Computed values

a-SiO2 with a free-OH surface coverage of 1.4 groups/nm², etch step (*O)3SiF + HF(g) + NH3(g) → (*O)2SiF2 + *OH + NH3(g) (HF breaking the Si-O back bond, with NH3 as the proton's relay), site: Si, initial bonds: F 1.58 Å, O 1.62 Å, O 1.64 Å, O 1.66 Å, bond broken: 1.66 Å, cell area: 1.45 nm²
functional: r2SCAN+rVV10
remark: this method missed its lab check on barriers; a barrierless path may exist; a higher saddle may lie on the way; one patch of a glass that a learned potential made; one site of one small amorphous model; the saddle covers only a later part of the step; the saddle covers only part of the step; the surface is metastable, as it has a lower form
Ea,rev (from adsorbed products): 0.87 eV

near-interface Si dangling bond backed by three Si, SiO2 on Si(001), 0.7 Å into the Si from interface 2, total charge 0, reaction: Si-H → bare Si + H in a nearby bond
functional: HISS
remark: one path at one site in one model; the products have a lower arrangement; the same calculation in HSE06 missed its lab check
reverse reaction barrier: 0.38 eV
reaction energy (negative = exothermic): 2.20 eV